First-principles data

With GGA-PBEsol, we obtain for K2WO4 (C2/m) (at 9 GPa) a density of 5.427 g/cc, an average nearest-neighbor distance of 2.002 Å, a distance from oxygen to the closest atom in its first coordination shell of 1.779 Å, a longest O–neighbour distance in the first coordination sphere of 1.842 Å and a dilatation ΔV/V of -21.84 %. Experiment gives K2WO4 (monoclinic, C2/m) at ambient pressure a density of 4.208 g/cm³.
Calculations on LaLuAl2O6 (P-3m1) with GGA-PBE yield a density of 6.141 g/cc, an average nearest-neighbor distance of 1.952 Å and an a of 3.559 Å.
With GGA-PBEsol, we obtain for TiCuAl2 (Pmn21) a density of 4.729 g/cc, an average nearest-neighbor distance of 2.588 Å, an a of 4.121 Å, a b of 5.276 Å, a c of 5.342 Å and an average of the 12 shortest interatomic distances from the Cu site of 2.745 Å.
With GGA-PBE, we obtain for V4TiCN4 (P3m1) a density of 5.905 g/cc, an average nearest-neighbor distance of 2.070 Å, an a of 2.789 Å, a c of 13.34 Å and an average of the 6 shortest interatomic distances from the V site of 2.075 Å.